amorphous InGaZnO4 with 6.9 OH per 100 Å² of surface, Mo(CO)6 adsorbed, in-plane cell area 1.16 nm² / transition-state theory on HSE06-D3(BJ)//r2SCAN+rVV10 (remark: not checked against measurements; one patch of a glass that a learned potential made; the slab has a lower form) / Arrhenius Ea for molecular desorption at 250 °C 0.73 eV / log10(k_des/s⁻¹) for molecular desorption at 150 °C 8.3 / log10(k_des/s⁻¹) for molecular desorption at 250 °C 10.0 / log10(k_des/s⁻¹) for molecular desorption at 350 °C 11.1 / log10(k_des/s⁻¹) for molecular desorption at 450 °C 11.9
amorphous In-Ga-Zn oxide (In:Ga:Zn = 4:2:3), O atom (bonded to 2 In and 1 Zn at 1.89 to 2.05 Å) (the higher in coupling of 2 such), defect-free, quenched sample 3 / r2SCAN with semicore states (remark: such values missed their lab check; a learned potential made the glass) / NQCC C_Q for ¹⁷O 5.63 MHz
the reactant complex of the gas-phase reaction SiCl3(CH2CH2CH3) + HOSiH2OSiH2OH → SiCl2(CH2CH2CH3)(OSiH2OSiH2OH) + HCl, singlet; second reactant: a molecular model of a pair of neighbouring silanols; surface modeled: silica / ωB97M-V//ωB97X-D3(BJ) (remark: not checked against measurements) / H_rel (298 K, separated reactants as zero) -26.4 kJ/mol
aqueous conversion of [WO3(H3SiO4)]⁻ (tetrahedral, singlet, ligand bound by 1 O, protonated at O ×3) to [WO2(H3SiO4)(OH)2(H2O)]⁻ (octahedral, singlet, ligand bound by 1 O, protonated at O ×3), balanced by liquid water; ligand, in any protonation state: silicate / PBE0-D3(BJ)/SMD//B3LYP-D4 with no outer waters (remark: not checked against measurements) / ΔG⦵ at 25 °C 30.8 kJ/mol
amorphous InGaZnO_x (In/Ga/Zn molar ratio 1/2/1), O atom (bonded to 2 In and 1 Ga; 3.81 Å from the defect) (the higher in coupling of 2 such) at an O vacancy holding two H (charge 0; as two H on metals; the missing O was bonded to 3 In; nearest metals In at 2.1 Å, In at 2.1 Å, In at 2.1 Å, Ga at 3.2 Å and Zn at 3.7 Å) / r²SCAN (remark: such values missed their lab check; a learned potential made the glass) / NQCC C_Q for ¹⁷O 5.00 MHz / quadrupolar asymmetry parameter ηQ 0.62
the gas-phase dissociative electron attachment e⁻ + Zr(OiPr)2 → Zr(OiPr)⁻ + OiPr / PBE0-D3(BJ)//ωB97X-D3(BJ) (remark: not checked against measurements; a ground state's spin is unsure) / 0 K thermochemical limit for the reaction 4.45 eV
amorphous Ga-Zn oxide (Ga:Zn = 1:1), O atom (neighbours Ga at 1.85 Å (which has 4 O), Ga at 1.86 Å (5 O), Ga at 1.96 Å (4 O); 2.92 Å from the defect) at an O vacancy (charge +1; the missing O was bonded to 2 Ga and 1 Zn; nearest metals Ga at 1.8 Å, Ga at 1.9 Å, Zn at 2.6 Å, Ga at 3.5 Å and Ga at 3.8 Å) / r²SCAN (remark: a learned potential made the glass; this form is never the stable one in HSE06) / integrated s spin density within the atom's PAW sphere 0.004 electrons / p component of the local spin magnetization in the PAW sphere 0.050 electrons
CF2ICF2 + F⁺ dissociation channel of isolated C2F5I⁺, parent molecule: pentafluoroiodoethane / ωB97M-V//ωB97X-D3(BJ) (remark: not checked against measurements) / energy of dissociation at 0 K 12.57 eV
SiBCN glass (H atomic fraction 8%, model stoichiometry Si28B24N54C8H10), reaction B-N + NH3 → B-NH2 + H-N of one molecule with one B-N bond, for cleavage of one typical 1.58 Å bond between the B under attack (bound to 3 N) and the departing N (bound to 3 B and 1 Si, at 103°, 106° and 136° to that bond) / r2SCAN+rVV10 (remark: barely checked against measurements; the glass is a bond-switching model; this glass's gap and easiest reactions may be those of defects; probably about 0.2 eV too low, to judge by coupled cluster on molecules) / energy of the activated complex relative to the free gas and the bare glass 1.81 eV
neutral Na atom interacting with a neutral Mo atom in vacuum, lowest electronic state found, relative to the separated-atom limit / scalar-relativistic ωB97M-V (remark: not checked against measurements) / interatomic potential energy U(r) at r = 0.2 Å 8702.9 eV / interatomic potential energy U(r) at r = 0.25 Å 5387.3 eV / interatomic potential energy U(r) at r = 0.3 Å 3507.6 eV / interatomic potential energy U(r) at r = 0.35 Å 2400.3 eV / interatomic potential energy U(r) at r = 0.4 Å 1715.7 eV / interatomic potential energy U(r) at r = 0.45 Å 1262.9 eV
otherwise chlorine-terminated Si(001) 2x1 surface, reaction Cl* + H* → HCl(g) (recombinative desorption) at the two atoms of one dimer (Si-Cl and Ge-H), in-plane supercell area 2.36 nm² / transition-state theory on ωB97M-V//r2SCAN+rVV10 (remark: r2SCAN+rVV10 missed its lab check on barriers; the products lie above the transition state) / lg(k/s⁻¹) at 400 °C -3.3 / lg(k/s⁻¹) at 600 °C 0.5 / lg(k/s⁻¹) at 800 °C 2.9 / lg(k/s⁻¹) at 1000 °C 4.6
aqueous oxidation of the Si-Sb bond of SiH2(OH)-SbH2 (a cluster model of antimony-doped silicon) by peracetic acid, 3 extra explicit H2O, [etchant] = 1 M, multistep oxidation pathway / LC-ωPBE-D3(BJ)/SMD//B3LYP-D4 (remark: this method missed its lab check; in ωB97M-V/SMD it lies below a neighboring minimum, so is no barrier from that side) / Gibbs free energy change from the isolated reactants to the second transition state (hydrogen transfer) at 25 °C -241.9 kJ/mol
Mo(HI)(NH)* → Mo(NH)* + HI* on the Mo/N-terminated β-Mo2N(001) surface / optB88-vdW//rev-vdW-DF2 (remark: this method puts whole depositions too far uphill; the program warned about an electronic state) / ΔE_rxn (species adsorbed separately) 0.21 eV
CoSi2 (Fm-3m), fluorite-type structure, in uniaxial strain normal to (110), lateral lattice held / r²SCAN / lowest normal-mode frequency of a small supercell at tensile strain ε = 12% (centre-of-mass translations omitted, negative for an unstable mode) 1.41 THz
hydroxylated (101) surface of α-cristobalite SiO2, 4.9 OH nm⁻², all single silanols, reaction O-Zr(NMe2)3* + NH3 → O-Zr(NH2)(NMe2)2* + HNMe2 (co-reactant's ligand exchange; following O-H* + Zr(NMe2)4 → O-Zr(NMe2)3* + HNMe2; the grafted Zr is bonded to one O and one OH of the surface), in-plane supercell area 1.63 nm² / ωB97M-V//r2SCAN+rVV10 with a CCSD(T) cluster correction (remark: r2SCAN+rVV10 missed its lab check on barriers; a barrierless path may exist; a lower path may exist; other bonds change too) / Ea,rev (from adsorbed products) 2.43 eV
TiN(111) with θ(O) = 1 at the next N sites and θ(H) = 1/3 on top of the O, reaction O-H* + Ru(EtCp)(NC4H4) → O-Ru(EtCp)* + pyrrole (Ru(EtCp)(NC4H4) = (ethylcyclopentadienyl)(pyrrolyl)ruthenium), at a gas pressure of 10 Pa, in a 0.93 nm² simulation cell / transition-state theory on optB88-vdW//r2SCAN+rVV10 (remark: r2SCAN+rVV10 missed its lab check on sticking probabilities; a higher saddle may lie on the way; an unconfirmed saddle) / log10 of the net rate per site in s⁻¹ at 150 °C, ignoring competing reactions -3.9 / log10 of the net rate per site in s⁻¹ at 250 °C, ignoring competing reactions -1.6 / log10 of the net rate per site in s⁻¹ at 350 °C, ignoring competing reactions -1.5 / log10 of the net rate per site in s⁻¹ at 450 °C, ignoring competing reactions -1.4
the aqueous conversion of [Ru(N2H4)(H2O)5]³⁺ (octahedral, doublet, ligand bound by 1 amine N) to [Ru(N2H5)(OH)(H2O)4]³⁺ (octahedral, doublet, ligand bound by 1 amine N, protonated at amine N), balanced by liquid water; ligand, in any protonation state: hydrazine / ωB97M-V/SMD//B3LYP-D4 with 12 explicit outer waters and a learned potential's vibrations (remark: not checked against measurements; unsure by about 10 kJ/mol) / ΔG⦵ at 25 °C 10.0 kJ/mol
the reaction CHC* → C2* + H* on Si-terminated C49-TiSi2(021) (axes a < c < b) / rev-vdW-DF2 (remark: not checked against measurements) / ΔE_rxn (species adsorbed separately) 0.37 eV
otherwise clean Si(001)-2×1, band of the rock of SiH2 bonded to Ge and Si (mixed with the motion of the slab's own bonds; one mode per cell) at the reacting site before the step SiH2* → SiH* + H* (bridging neighbouring atoms of two dimers in one row (Si and Ge)), 2.4 nm² cell / r2SCAN+rVV10 / band position (harmonic approximation) 415 cm⁻¹ / ω_harm (D in place of H) 343 cm⁻¹
Pb2ZrTiO6 (R3m, rhombohedral), gallium substituting for zirconium (Ga(Zr)) / r²SCAN / Bader charge of the Ga atom in charge state +1 1.98 e / Bader charge of the Ga atom in charge state -1 1.99 e
amorphous InGaZnO_x (In/Ga/Zn molar ratio 2/3/1), O atom (neighbours Ga at 1.91 Å (which has 3 O), Zn at 1.95 Å (4 O), In at 2.37 Å (5 O), In at 2.38 Å (5 O); 2.19 Å from the defect) at an O vacancy (charge +1; the missing O was bonded to 2 In and 2 Ga; nearest metals Ga at 1.8 Å, Ga at 2.1 Å, In at 2.2 Å, In at 2.5 Å and Zn at 3.3 Å) / r²SCAN (remark: not checked against measurements; a learned potential made the glass; this form is never the stable one in HSE06) / A_iso(¹⁷O) -99.0 MHz / smallest-magnitude principal component of the oxygen-17 hyperfine interaction -85.0 MHz / ¹⁷O hyperfine coupling Ayy (intermediate-magnitude principal value) -85.0 MHz / ¹⁷O HFC tensor principal value of greatest magnitude -126 MHz
aminated m-HfO2(001) (3.8 bridging NH2/nm², 3.8 bridging OH/nm²), etch step *Hf + *NH2 + HF(g) + NH3(g) → *Hf-F + NH3(g) + NH3(g) (HF turning NH2 into NH3, with NH3 as the proton's relay), 1.06 nm² slab cell / ωB97M-V//r2SCAN+rVV10 (remark: not checked against measurements; a better way to the gas may need less; a lower path may exist; the surface is metastable, as it has a lower form) / highest overall barrier between any state and a later state, with the desorption step counted 1.70 eV
amorphous InGaZnO_x (In/Ga/Zn molar ratio 4/1/1), O atom (bonded to 2 In and 2 Zn at 2.04 to 2.28 Å), pristine structure from quench run 1 / HSE06 on r2SCAN geometries (remark: such values missed their lab check; a learned potential made the glass) / NQCC C_Q for ¹⁷O 1.90 MHz
β-Si3N4(0001) with surface densities of 6.0 nm⁻² for NH2 and 6.0 nm⁻² for NH, band of the symmetric C-H stretch of CH3 bonded to Si (2 modes per cell) at the reacting site after the step N-H* + SiMe2(NMe2)2 → N-SiMe2(NMe2)* + HNMe2, 1.5 nm² per periodic cell / PBEsol (remark: not checked against measurements; the product may have lower forms; rough, from few k-points) / infrared intensity per cell, sum of the two in-plane polarizations 6.8 km/mol
ZrN (Fm-3m), randomly placed Si atoms on Zr sites, 2.9 per 100 lattice sites, or 6% of the Zr sites / r2SCAN on PBEsol geometries / density of states at the Fermi level 0.31 states/(eV atom)
solid Nb(NtBu)(NMe2)3, crystalline molecular solid, R-3, 2 formula units per primitive unit cell, crystallographic disorder removed in the model / r2SCAN-D4//rev-vdW-DF2 (remark: the same calculation in rev-vdW-DF2 missed its lab check on differences between like compounds; melting and decomposition are ignored; this method overstates metal-organics' vapor pressures, on average over tenfold) / log₁₀(P_sat/Pa) at 25 °C 1.0 / log₁₀(P_sat/Pa) at 75 °C 3.2 / log₁₀(P_sat/Pa) at 125 °C 4.8 / temperature at which the vapour pressure of the solid reaches 1 Torr 321 K
reaction Ni(dmap)2* + O* → Ni(CH3N(CH3)CH2C(CH3)O)(dmap)* + OH* on Ni(111), dmap: 1-dimethylamino-2-propoxide / optB88-vdW//rev-vdW-DF2 (remark: the same calculation in rev-vdW-DF2 missed its lab check) / activation barrier with respect to the separately adsorbed reactants 1.38 eV
(111) surface of cubic bixbyite In2O3, initially clean, following adsorption of 10.1 HBr nm⁻², 1.78 nm² slab cell / r2SCAN+rVV10 (remark: a rebuilt layer, which a real surface needn't reach) / number of broken back bonds per cell 15
P substituting for Al at the Σ5 (310)[001] symmetric tilt grain boundary in L12 Al3Sc, substituting for Al 1.8 Å from the boundary plane, one solute atom per 1.06 nm² / r²SCAN (remark: not checked against measurements) / ΔE_seg from a substitutional site in bulk Al3Sc (negative = attractive) -0.93 eV
slab model of the orthorhombic Pca21 Hf0.5Zr0.5O2 (100) surface (free-standing, 8 cation layers), c is the polar axis, cation planes alternate between Hf and Zr, equilibrium in-plane lattice, areas of the original cut, nothing adsorbed, face names follow the as-cut polarization / LDA on r2SCAN+rVV10 geometries (remark: not checked against measurements) / parent-crystal ΔE vs. bulk monoclinic (P21/c) 43.3 meV per cation
the gas-phase reaction Mo(MeCp)(CO)2(NO) → Mo(CO)2(NO) + MeCp / ωB97M-V//PBE0-D3(BJ) (remark: not checked against measurements; unsure, as CCSD(T) disagrees) / BDE at 298 K 495.6 kJ/mol / ΔGr at 298 K and 1 bar 432 kJ/mol / ΔGr at 500 K and 1 bar 386 kJ/mol / ΔGr at 700 K and 1 bar 342 kJ/mol
β-Ga2O3, oxygen vacancy defect complexed with hydrogen at an interstitial site (Vac(O)–H(i)), charge +1, at a 3-fold site of O, Cs symmetry, local vibrational mode: the only one, mainly a stretch of Ga-H / RPBE at r2SCAN's lattice (remark: the H fills the vacancy) / harmonic wavenumber ν̃ 1622 cm⁻¹